First-principles data

Crystal & Space group & System & Functional & Remark & Specific surface energy [J/m2] & experimental value \\
\hline
h-magnesia(11-20) surface & P63/mmc & 8.7-Å-thick slab & LAK & doubtful: it includes the strain energy of another functional's geometry & 1.37 & MgO (Fm-3m): mean surface energy = 1 J/m² (298 K) \\
orthorhombic TaW(010) surface & Cmmm & 4.6-Å-thick slab & DFT-PBE & - & 2.75 & - \\
tetragonal RuCoPtNi(110) surface & P4mm & 5.6-Å-thick slab & SevenNet-0 (machine-learned potential) & - & 2.27 & - \\
B2 cobalt aluminide(110) surface & - & 3.9-Å-thick slab & PET-OMat-S (machine-learned potential) & - & 2.12 & - \\
orthorhombic sulphur(001) surface & Cmmm & 15.5-Å-thick slab & DFT-r2SCAN & doubtful: it includes the strain energy of another functional's geometry & -0.02 & - \\
beta-mercuric sulfide(110) surface & - & 10.4-Å-thick slab & Stillinger-Weber (force field) & - & 0.66 & - \\
ZrMoIr2Si2 & Pmn21 & (100) surface, 3.8 Å film & DFT-r2SCAN & - & 2.49 & - \\
tetragonal hafnium dioxide(100) surface & - & 5.4-Å-thick slab & DFT-PBE & doubtful: it includes the strain energy of another functional's geometry & 1.65 & - \\
MoCrAl & I4mm & (110) surface, 6.5 Å film & DFT-PBEsol & doubtful & 2.41 & - \\
HfTiN2 & P4/mmm & (110) surface, 6.6 Å film & DFT-r2SCAN & - & 1.58 & - \\
hcp elemental silver(0001) surface & P63/mmc & 9.4-Å-thick slab & RPBE & doubtful: it includes the strain energy of another functional's geometry & 0.60 & Ag (Fm-3m): mean surface energy = 1.14 J/m² (crystal-vapor) \\
trigonal SrZnAlSi2(11-20) surface & P3m1 & 8.3-Å-thick slab & DFT-PBE & - & 0.78 & - \\